r²SCAN gives a (111)-oriented film of Sc (~8 Å thick) a density of states within about 0.2 eV of the Fermi level of 2.092 states/eV per atom.

PBEsol gives the (0001) facet of 4H-Ag (12.1 Å thick) a density of states within about 0.2 eV of the Fermi level of 0.283 states/eV per atom.

PBE+D3(BJ) predicts that a 2D sheet of rhombohedral TaSSe [R3m] (1-layer slab) has a density of states within about 0.2 eV of the Fermi level of 0.798 states/eV per atom.

PBE gives the (11-20) facet of hexagonal Co2PBr [P-6m2] (9.8 Å thick) a density of states within about 0.2 eV of the Fermi level of 0.917 states/eV per atom.

LDA gives the (001) facet of monoclinic CoRuGeSi [P21] (9.4 Å thick) a density of states within about 0.2 eV of the Fermi level of 0.892 states/eV per atom, a spin polarisation near the Fermi level of -14.03 % and a largest spin moment on one atom of 0.378 μB.

r²SCAN gives the (100) facet of orthorhombic WGeSi [Ibam] (12.0 Å thick) a density of states within about 0.2 eV of the Fermi level of 0.563 states/eV per atom.

PBE gives the (001) surface of BaSn [Cmcm] (7.1 Å film) a density of states within about 0.2 eV of the Fermi level of 1.040 states/eV per atom.

PBEsol predicts that the (100) facet of tetragonal HfCo2Si2 [I4/mmm] (5.5 Å thick) has a density of states within about 0.2 eV of the Fermi level of 1.001 states/eV per atom.